Computed values

| Compound | System | Method | Result |
|---|---|---|---|
| antipolar Pbca-HfO2 with 6.25% of the host cations replaced by yttrium and 1.56% of the oxygen sites left vacant to compensate | clamped to the polar phase's (111) plane at +3% biaxial strain, in its own lowest orientation, one quasi-random Hf30Y2O63 cell | r2SCAN+rVV10 | mean Bader charge of Y 2.26 e; mean Bader charge of Hf 2.73 e; mean Bader charge of O -1.37 e |
| antipolar orthorhombic (Pbca) HfO2 with Y on 6.25% of the cation sites and P on 6.25% of the cation sites | stress-free, one quasi-random Hf28Y2P2O64 cell | r2SCAN+rVV10 | mean Bader charge of Y 2.26 e; mean Bader charge of Hf 2.73 e; mean Bader charge of P 3.85 e; mean Bader charge of O -1.38 e |
| orthorhombic HfO2 (Pbcn, nonpolar) doped with 3.12 cation% Y and 1.56 anion% H | stress-free, one quasi-random Hf31YO63H cell | r2SCAN+rVV10 | mean Bader charge of Y 2.24 e; mean Bader charge of Hf 2.74 e; mean Bader charge of O -1.37 e; mean Bader charge of H -0.67 e |
| Y/Nb-codoped HfO2 in the antipolar Pbca phase, 6.25 cation% Y and 6.25 cation% Nb | clamped to the polar phase's (001) plane at +2% biaxial strain, in its own lowest orientation, one quasi-random Hf28Y2Nb2O64 cell | r2SCAN+rVV10 | mean Bader charge of Y 2.25 e; mean Bader charge of Hf 2.73 e; mean Bader charge of Nb 2.88 e; mean Bader charge of O -1.35 e |